Computed values

Within HSE, Hf4Ta4Ga3Si [P2] is found to have a computed band gap of 0.00 eV.
HgZn2Se3 [Cc] was studied in GGA-PBEsol, where its computed band gap equals 0.37 eV.
HfNb3CN2 [Imm2] was studied in GGA-PBEsol, where its computed band gap equals 0.00 eV.
Within GGA-PBEsol, the (010) surface of R-Nb2O5 [C2/m] (5.7 Å film) is found to have a computed band gap of 2.41 eV. In experiments on bulk Nb2O5 (amorphous), the band gap is 3.4 eV.
Within r2SCAN+SOC, TiAuZn2(1 1 0) [F-43m] (slab thickness = 4.4 Å) is found to have a computed band gap of 0.00 eV.
MgZn3SeTe3(0 1 0) [Cm] (slab thickness = 10.7 Å) was studied in GGA-PBEsol, where its computed band gap equals 1.85 eV.
Within HISS, MoSi2-type Au2Al(1 0 1) (slab thickness = 6.2 Å) is found to have a computed band gap of 0.00 eV. When bulk Au2Al (phase not stated) is measured, the band gap is 0 eV (metallic, no gap).
Ca2PtAu(1 1 0) [P4/mmm] (slab thickness = 7.4 Å) was studied in HSE, where its computed band gap equals 0.00 eV.
TiNb4C4 [I4/m] was studied in HISS+SOC, where its computed band gap equals 0.00 eV.
Within HSEsol, In3Ga2PSb4(11-20) [R3m] (slab thickness = 6.6 Å) is found to have a computed band gap of 0.72 eV.
Within mBEEF, Zr3Ti3FeSe2 [P31m] is found to have a computed band gap of 0.00 eV.
Within HSE, Sr3Zn3Si2Ge [R32] is found to have a computed band gap of 0.00 eV.
Cu2GeSeTe2 [Imm2] was studied in HSE, where its computed band gap equals 0.00 eV.
tetragonal BaNi2P4 was studied in r²SCAN, where its computed band gap equals 0.00 eV.
Within HSE, HfZn8(1 1 0) [I4/mmm] (slab thickness = 11.7 Å) is found to have a computed band gap of 0.00 eV.
The (100) surface of Au2Cu2SnBi [I4mm] (4.2 Å film) was studied in HSE, where its computed band gap equals 0.00 eV.